DFT results

Y₃Al₁₁ (#71) was studied in DFT (r2SCAN), where its volume-normalised absorption cross-section of a small spherical particle in water over 400–700 nm equals 9.9 μm²/μm³ and its volume-normalised absorption cross-section of a small spherical particle in water over 700–1350 nm equals 3.5 μm²/μm³.
Y₄AuGa₃ (#25) was studied in DFT (r2SCAN), where its volume-normalised absorption cross-section of a small spherical particle in water over 400–700 nm equals 24 μm²/μm³ and its volume-normalised absorption cross-section of a small spherical particle in water over 700–1350 nm equals 7.1 μm²/μm³.
W₂Rh₃Pt₃ (#6) was studied in DFT (r2SCAN), where its volume-normalised absorption cross-section of a small spherical particle in water over 400–700 nm equals 6.2 μm²/μm³ and its volume-normalised absorption cross-section of a small spherical particle in water over 700–1350 nm equals 3.0 μm²/μm³.
VAu2 (Immm) was studied in DFT (r2SCAN), where its volume-normalised absorption cross-section of a small spherical particle in water over 400–700 nm equals 11 μm²/μm³ and its volume-normalised absorption cross-section of a small spherical particle in water over 700–1350 nm equals 4.7 μm²/μm³.
Within DFT (r2SCAN), AuIn₆Ge₂ (#189) is found to have a volume-normalised absorption cross-section of a small spherical particle in water over 400–700 nm of 6.5 μm²/μm³ and a volume-normalised absorption cross-section of a small spherical particle in water over 700–1350 nm of 1.9 μm²/μm³.
Sr3Cu4Ga4 (I-43m) was studied in DFT (r2SCAN), where its volume-normalised absorption cross-section of a small spherical particle in water over 400–700 nm equals 23 μm²/μm³ and its volume-normalised absorption cross-section of a small spherical particle in water over 700–1350 nm equals 5.5 μm²/μm³.
Zr₂Rh₅Sb (#55) was studied in DFT (r2SCAN), where its volume-normalised absorption cross-section of a small spherical particle in water over 400–700 nm equals 8.7 μm²/μm³ and its volume-normalised absorption cross-section of a small spherical particle in water over 700–1350 nm equals 2.8 μm²/μm³.
Y₃Bi₂Te (#164) was studied in r²SCAN+rVV10, where its volume-normalised absorption cross-section of a small spherical particle in water over 400–700 nm equals 11 μm²/μm³ and its volume-normalised absorption cross-section of a small spherical particle in water over 700–1350 nm equals 8.2 μm²/μm³.
Within DFT (r2SCAN), NbVMn4 (F-43m) is found to have a volume-normalised absorption cross-section of a small spherical particle in water over 400–700 nm of 10 μm²/μm³ and a volume-normalised absorption cross-section of a small spherical particle in water over 700–1350 nm of 3.6 μm²/μm³.
SrPdGa₆ (#123) was studied in DFT (r2SCAN), where its volume-normalised absorption cross-section of a small spherical particle in water over 400–700 nm equals 14 μm²/μm³ and its volume-normalised absorption cross-section of a small spherical particle in water over 700–1350 nm equals 5.2 μm²/μm³.
Within DFT (r2SCAN), Sc₂AuN (#63) is found to have a volume-normalised absorption cross-section of a small spherical particle in water over 400–700 nm of 19 μm²/μm³ and a volume-normalised absorption cross-section of a small spherical particle in water over 700–1350 nm of 8.9 μm²/μm³.
Sc₂CuGa (#225) was studied in DFT (r2SCAN), where its volume-normalised absorption cross-section of a small spherical particle in water over 400–700 nm equals 17 μm²/μm³ and its volume-normalised absorption cross-section of a small spherical particle in water over 700–1350 nm equals 7.3 μm²/μm³.